{"formula": "InPdTi", "sg": "P6_3/mmc", "case": "neutral In antisite on the Ti site, 36-atom cell", "xc": "HSE06 hybrid DFT", "density of states within about 0.4 eV of the Fermi level [states/eV per atom]": 0.496}
{"formula": "L11 PtCu", "sg": "R-3m", "xc": "r2SCAN+SOC", "density of states within about 0.4 eV of the Fermi level [states/eV per atom]": 0.502}
{"formula": "Nb7TaAsP7", "sg": "P2", "case": "neutral Ta antisite on the Nb site (site 1 of 5), 32-atom cell", "xc": "r2SCAN meta-GGA", "density of states within about 0.4 eV of the Fermi level [states/eV per atom]": 0.219}
{"formula": "In3Ni2", "sg": "P-3m1", "case": "Sb substitutional on Ni, 1 in 12", "xc": "optPBE-vdW", "density of states within about 0.4 eV of the Fermi level [states/eV per atom]": 0.367}
{"formula": "GaTi2N", "sg": "P6_3/mmc", "case": "In substitutional on Ti, 2.78% In", "xc": "r2SCAN+D3(BJ)-ATM", "density of states within about 0.4 eV of the Fermi level [states/eV per atom]": 0.410}
{"formula": "AlCo2Ge", "sg": "Fm-3m", "xc": "r2SCAN+rVV10", "density of states within about 0.4 eV of the Fermi level [states/eV per atom]": 0.303, "spin polarisation near the Fermi level [%]": 39.00, "largest spin moment on one atom [μB]": 0.794}
{"formula": "Zr8IrPt15Ag8", "sg": "I-4m2", "xc": "WC", "density of states within about 0.4 eV of the Fermi level [states/eV per atom]": 0.371}
{"formula": "Sb2AsS2", "sg": "C2/m", "case": "Al substitutional on S (3-fold site), 5% Al", "xc": "rVV10", "density of states within about 0.4 eV of the Fermi level [states/eV per atom]": 0.147}
{"formula": "famatinite (Cu3SbS4)", "case": "Ge substitutional on S, 1 in 16", "xc": "DFT-LDA", "density of states within about 0.4 eV of the Fermi level [states/eV per atom]": 0.319}
{"formula": "V3Ta3Si2Ge", "sg": "P-6", "xc": "DFT (PBEsol)", "density of states within about 0.4 eV of the Fermi level [states/eV per atom]": 0.867, "spin polarisation near the Fermi level [%]": -4.14, "shear modulus (Hill average) [GPa]": 95.52, "Young's modulus (Hill average) [GPa]": 248.4, "highest zone-centre vibration of the computed cell [cm⁻¹]": 463.7, "largest spin moment on one atom [μB]": 0.432}
{"formula": "Ge10SiC", "sg": "Cm", "xc": "HISS", "density of states within about 0.4 eV of the Fermi level [states/eV per atom]": 0.034}
{"formula": "Co3VZr2", "sg": "R-3m", "xc": "HSE06 hybrid DFT", "density of states within about 0.4 eV of the Fermi level [states/eV per atom]": 0.578}